{"formula": "bare rutile TiO2(110)", "case": "ordered monolayer of the carboxylic acid C19H38O2 (R-COOH → RCOO* + H*, R = octadecyl, H* on a surface anion), 5.23 molecules per nm², 2 per cell", "xc": "optB88-vdW on rev-vdW-DF2 geometries", "remark": "not checked against measurements; sensitive to the slab's thickness; not every molecule is bonded to the surface; protons moved, so the layer isn't quite the equation's product", "reaction energy per molecule relative to the uncoated surface and gas-phase molecules (negative = favorable) [eV]": -3.54}
{"formula": "amorphous As2Se3", "case": "reaction As-As + H2 → As-H + H-As of one molecule with one As-As bond, at one 2.54 Å bond picked for a low transition state, with the attacked As bonded to 2 Se and 1 As, and the leaving As to 2 Se and 1 As at angles of 84° and 99° to the bond", "xc": "PBE0-D3(BJ) on r2SCAN+rVV10 geometries", "remark": "barely checked against measurements; a learned potential made the glass; other bonds change too; probably about 0.2 eV too low, to judge by coupled cluster on molecules; the gap nearly closes, so one determinant may be unreliable", "relative TS energy ΔE_TS (w.r.t. the gas-phase reactant and guest-free glass) [eV]": 2.13, "energy barrier relative to the most stable pre-reaction complex at the bond [eV]": 2.22}
{"formula": "amorphous InGaZnO4 with a surface OH density of 6.9 nm⁻²", "case": "band of the Hf-O stretch of O bonded to Hf and two Zn (mixed with the symmetric Zn-O stretch of O bonded to Hf and two Zn; one mode per cell) at the reacting site before the step O-H* + O-HfCl3* → (O)2HfCl2* + HCl (earlier: HfCl4 binds at O-H and loses Cl as HCl), 1.2 nm² cell", "xc": "r2SCAN+rVV10", "remark": "not checked against measurements; one small patch, and a learned potential made the glass", "infrared intensity I_⊥ (per cell, field perpendicular to the surface plane) [km/mol]": 85}
{"formula": "4H-SiC", "sg": "P63mc", "case": "Ru on Si's site, 4H polytype, charge +1, spin 1/2, on the hexagonal site of Si, about C1 symmetry, nucleus: Ru with 4 C at 1.95 to 1.97 Å, part of the defect and with the most spin", "xc": "r2SCAN on HSE06 geometries", "remark": "not checked against measurements; sensitive to the k-mesh; rough, as it's sensitive to the k-mesh; the sign means little, as η is near 1", "¹⁰¹Ru nuclear quadrupole coupling constant e²qQ/h [MHz]": -143}
{"formula": "freestanding (111) membrane of 5 cation layers taken from the rhombohedral R3 polymorph of HfO2", "case": "indexed on a 5.1 × 5.1 × 5.1 Å cell, with 2 × (O replaced by NH) on each face per 44 Å² cell, faces named by its polarization as cut", "xc": "r2SCAN+rVV10", "remark": "not checked against measurements; the film left that phase as it relaxed, and what it became depends on the search", "interlayer relaxation between cation layers 1 and 2 relative to the bulk (numbered from the positive polar surface) [%]": -3.2, "interlayer relaxation between cation layers 2 and 3 relative to the bulk (numbered from the positive polar surface) [%]": -2.0, "interlayer relaxation between cation layers 3 and 4 relative to the bulk (numbered from the positive polar surface) [%]": -2.0, "interlayer relaxation between cation layers 4 and 5 relative to the bulk (numbered from the positive polar surface) [%]": -3.2}
{"formula": "the aqueous cleavage of the Si-N bond of Si(CH3)3-NHSiH3 (a cluster model of SiCN) by HO2⁻ (keeping its O-O bond)", "case": "3 further explicit waters, etchant at 1 mol/L, an alternative to the lowest path found, associative path", "xc": "r2SCAN-D4/SMD//B3LYP-D4", "remark": "this method missed its lab check; ωB97M-V's Si-N barriers are far below those from measured etch rates", "free energy of activation ΔG_act (25 °C, max. rise from reactants or any prior minimum) [kJ/mol]": 92.2}
{"formula": "sapphire (aluminium oxide)", "case": "Zr replacing Al next to Hf replacing Al (Zr_Al–Hf_Al), charge -1, spin 1/2, about C1 symmetry, nucleus: Al with 6 O at 1.82 to 1.99 Å, 3.5 Å from the atom with the most spin", "xc": "r2SCAN on HSE06 geometries", "²⁷Al nuclear quadrupole coupling constant (NQCC) [MHz]": -3.92, "net unpaired spin inside the atomic Voronoi polyhedron [electrons]": 0.005}
{"formula": "gaseous MoCl5(hmds)", "case": "name: (bis(trimethylsilyl)amido)pentachloromolybdenum", "xc": "ωB97M-V//ωB97X-D3(BJ)", "remark": "the ion is at best metastable", "energy change on relaxation and rearrangement of the cation after vertical ionization [eV]": -2.09}
{"formula": "Si3H8* → SiH3SiH2SiH2* + H* on the Si-terminated TaSi2(10-12) surface with 7.9 CH3O/nm² preadsorbed", "case": "1.53 nm² cell", "xc": "harmonic transition-state theory on rev-vdW-DF2", "remark": "this method missed its lab check on clean surfaces' barriers; the surface itself rearranges; the layer rearranges into a lower form than its reference; an adsorbed state may be short-lived; it may split as it lands; the layer has a lower arrangement that the search missed; counts from the reactant's rearranged layer; the top may be too high, as its layer is in a higher form than the reactant's; the search may have missed a lower arrangement of the layer; may include a further rebuilding of the surface; getting through the layer probably has a higher barrier", "log10 of the forward rate constant in s⁻¹ at 200 °C": -1.2, "log10 of the forward rate constant in s⁻¹ at 300 °C": 0.8, "log10 of the forward rate constant in s⁻¹ at 400 °C": 2.3}
{"formula": "CH3 adsorbed on the Mo(321) surface with 7.2 preadsorbed CH3 per nm²", "case": "1.11 nm² cell", "xc": "rev-vdW-DF2", "remark": "the search may have missed a lower arrangement of the layer", "d_min(C–Mo), adsorbate C to surface Mo [Å]": 2.32, "maximum C-H bond length within the adsorbate [Å]": 1.11}
{"formula": "Pd at the coincidence interface of Rh(111) with O-terminated α-quartz SiO2(0001)", "case": "one solute atom per 0.81 nm², matched at 13:4 surface cells, rotated by 13.9°, SiO2 strained by -1.5% and -1.5%", "xc": "RPBE", "remark": "not checked against measurements; an idealized interface, with no sites tried inside the SiO2", "E_seg at the most favorable segregation site, relative to a substitutional site in bulk Rh (negative if bound) [eV]": -0.54}
{"formula": "bulk CdTe (F-43m) in which 6.25% of the tellurium sites are occupied by nitrogen (impurity density 9.0×10²⁰ cm⁻³)", "case": "periodic array of neutral dopants, at the undoped r2SCAN+rVV10 lattice, no spin-orbit coupling", "xc": "TASK on r2SCAN geometries", "remark": "not checked against measurements", "rms hole–defect scattering matrix element of the dopant multiplied by supercell volume Ω, for q = 0.68 Å⁻¹ at 0.19 eV from the valence band maximum [eV Å³]": 25}
{"formula": "BiSbTe3", "sg": "P2/m", "case": "Zn on Sb's site, an ordered alloy", "xc": "DD-RSH-CAM", "minimum Zn–Te interatomic distance in charge state -1 [Å]": 2.65, "off-center distance of the Zn dopant, charge state -1 [Å]": 1.11}
{"formula": "SnO2 (amorphous)", "case": "one N2 molecule, at one cell's bottleneck, in a ring of 6 Sn and 6 O atoms, centred 1.32 Å from the nearest atom of the undisturbed glass, closest contact N to O 2.26 Å", "xc": "transition-state theory on r2SCAN+rVV10", "remark": "not checked against measurements; a learned potential made the glass; bonds of the glass change; for the intact gas, which may also react with the glass; a lower path may be missing; uncertain by an order of magnitude or more; a real film may be far more permeable", "log₁₀[P/(mol m⁻¹ s⁻¹ Pa⁻¹)] (that cell, dilute gas, 25 °C)": -106.6, "log₁₀[P/(mol m⁻¹ s⁻¹ Pa⁻¹)] (that cell, dilute gas, 200 °C)": -73.1, "log₁₀[P/(mol m⁻¹ s⁻¹ Pa⁻¹)] (that cell, dilute gas, 400 °C)": -56.0}
{"formula": "the gas-phase protolysis In(CH3O)2(CH3) + CH3OH → In(CH3O)3 + CH4", "xc": "transition-state theory with Eckart tunneling on r2SCAN-D4//ωB97X-D3(BJ)", "remark": "the same calculation in ωB97M-V missed its lab check on rates", "log10 k at 100 °C (high-pressure limit, k in cm³ molecule⁻¹ s⁻¹)": -21.7, "log10 k at 200 °C (high-pressure limit, k in cm³ molecule⁻¹ s⁻¹)": -20.3, "log10 k at 300 °C (high-pressure limit, k in cm³ molecule⁻¹ s⁻¹)": -19.3, "log10 k at 400 °C (high-pressure limit, k in cm³ molecule⁻¹ s⁻¹)": -18.5}
{"formula": "TaN", "sg": "P-62m", "case": "Pd migration by the vacancy mechanism, on Ta's site, paired with a vacancy of Ta", "xc": "PBEsol on r2SCAN geometries", "remark": "not checked against measurements; activation energies built on it missed their lab check", "migration energy along [001] [eV]": 3.97, "upper-bound activation energy for migration in three dimensions [eV]": 5.28, "highest transition-state energy among the impurity hops, referenced to the ground-state impurity–vacancy complex [eV]": 3.97}
{"formula": "the reaction Rh(acac)(CO)2* → Rh(CO)2* + acac* on Rh(111) precovered with 3.8 CO per nm²", "case": "1.57 nm² cell, acac: acetylacetonate", "xc": "rev-vdW-DF2", "remark": "this method missed its lab check on clean surfaces' barriers", "forward activation barrier from the adsorbed reactant [eV]": 1.03, "transition-state energy relative to the gas-phase reactant [eV]": -2.48, "ΔE_a,app (covered − clean), with gas-phase reference states [eV]": -0.16}
{"formula": "hydroxylated (101) face of α-cristobalite SiO2 with 4.9 OH nm⁻² present as single silanols", "case": "those unreacted O-H bonds that were held in place (5 per cell) around the step O-HfCl3* + H2 → O-HfHCl2* + HCl (earlier: HfCl4 binds at O-H and loses Cl as HCl), 1.6 nm² cell", "xc": "finite-field PBEsol", "remark": "not checked against measurements; each bond is taken as a local mode", "total stretching-mode intensity I_IR before the reaction step (surface-normal field) [km/mol]": 162}
{"formula": "hexagonal boron nitride", "case": "O replacing N next to a N-on-B antisite (O_N–N_B), at the measured lattice, charge -1, atom: N with 2 N at 1.46 to 1.47 Å, part of the defect", "xc": "r2SCAN ΔSCF", "remark": "such values missed their lab check", "E_B(N 1s) − E_B(N 1s, perfect crystal) [eV]": -2.04, "initial-state component of the nitrogen 1s XPS chemical shift, referenced to the defect-free host [eV]": -1.51, "core-hole screening component of the nitrogen 1s XPS chemical shift vs. the defect-free crystal [eV]": -0.53}
{"formula": "reaction Ru(CH2CHCHCH2)(PhEt)* → Ru(CH2CHCHCH2)* + PhEt* on Ru(0001) precovered with 7.5 CO per nm²", "case": "1.59 nm² cell, PhEt: ethylbenzene", "xc": "rev-vdW-DF2", "remark": "this method missed its lab check on clean surfaces' barriers; an adsorbate's ring lies on the surface, and has nearly left its metal; an adsorbed state may be short-lived", "forward activation barrier from the adsorbed reactant [eV]": 0.34}
{"formula": "Al(CH3CH(CH2)CH3)3* → Al(CH3CH(CH2)CH3)2* + CH3CH(CH2)CH3* on Al-terminated Ni2Al3(10-11)", "xc": "RPBE//rev-vdW-DF2", "transition-state energy relative to the gas-phase reactant [eV]": 0.30}
{"formula": "β-silicon nitride", "case": "Ti replacing Si next to P replacing Si (Ti_Si–P_Si), charge 0, spin 1/2, about C1 symmetry, nucleus: Si with 4 N at 1.67 to 1.76 Å, 2.95 Å from the atom with the most spin", "xc": "r2SCAN on HSE06 geometries", "remark": "the isotropic part lacks core polarization", "A_iso(²⁹Si) [MHz]": -23.8, "b(²⁹Si) (A∥ = a + 2b) [MHz]": -0.82}
{"formula": "amorphous In-Ga oxide (In:Ga = 2:1)", "case": "metal with a share of the trapped electrons at an O vacancy (charge 0)", "xc": "LAK on r2SCAN geometries", "remark": "such values missed their lab check; a learned potential made the glass; some sites may ionize in a larger cell; some sites aren't minima in HSE06; some sites include a lasting rearrangement of the glass", "mean absolute ⁷¹Ga quadrupolar coupling constant C_Q over 16 sites where that atom is Ga [MHz]": 17.2, "lower end of the range of unsigned ⁷¹Ga quadrupole couplings C_Q at 16 such gallium sites [MHz]": 10.1, "largest magnitude of the ⁷¹Ga quadrupole coupling constant C_Q over 16 sites where the metal is Ga [MHz]": 30.7, "site-to-site variation (1σ) in the magnitude of the ⁷¹Ga nuclear quadrupole coupling constant C_Q among 16 gallium sites [MHz]": 5.8, "mean absolute quadrupolar coupling constant C_Q (e²qQ/h) of ⁷¹Ga over the 12 sites with 3 O neighbours [MHz]": 16.4, "mean absolute quadrupolar coupling constant C_Q (e²qQ/h) of ⁷¹Ga over the 4 sites with 4 O neighbours [MHz]": 19.5}
{"formula": "Ge (germanium)", "sg": "Fd-3m, No. 227", "case": "ordered alloy with sulfur at a site fraction x = 1/16 on the germanium sublattice, neutral Ge15S cell of symmetry R3m, in tension along [111], other stresses relaxed", "xc": "PBEsol", "remark": "not checked against measurements; earlier instabilities weren't tested", "ideal tensile strength σ_ideal at the first Cauchy stress maximum [GPa]": 10.0, "ε_eng at peak tensile stress [%]": 20, "change in ideal tensile strength relative to the pure host [%]": -26.3}